First-principles data

GGA-PBEsol gives In2Al2BAs5 (#160) an elastic tensor component C44 of 29.33 GPa, a Voigt-Reuss-Hill Poisson ratio ν_VRH of 0.297, a calculated Vickers hardness (empirical relation) of 4.847 GPa, a longitudinal wave speed cL in a polycrystal of 4.809 km s⁻¹, a polycrystalline transverse sound velocity of 2.582 km s⁻¹ and a θD^el of 301.5 K.
PET-MAD-S 1.6 (machine-learned potential) predicts that RaCoO6At (#149) has an elastic tensor component C44 of 40.11 GPa, a Voigt-Reuss-Hill Poisson ratio ν_VRH of 0.303, a longitudinal wave speed cL in a polycrystal of 4.419 km s⁻¹, a polycrystalline transverse sound velocity of 2.349 km s⁻¹ and a θD^el of 313.8 K.
GGA-PBEsol predicts that MgScPtAu (F-43m) has an elastic tensor component C44 of 59.45 GPa, a Voigt-Reuss-Hill Poisson ratio ν_VRH of 0.355, a longitudinal wave speed cL in a polycrystal of 3.984 km s⁻¹, a polycrystalline transverse sound velocity of 1.889 km s⁻¹ and a θD^el of 245.2 K.
MACE-MPA-0 (machine-learned potential) predicts that NiAl5 (P4/mmm) has an elastic tensor component C44 of 30.97 GPa, a Voigt-Reuss-Hill Poisson ratio ν_VRH of 0.349, a longitudinal wave speed cL in a polycrystal of 6.378 km s⁻¹, a polycrystalline transverse sound velocity of 3.067 km s⁻¹ and a θD^el of 416.3 K.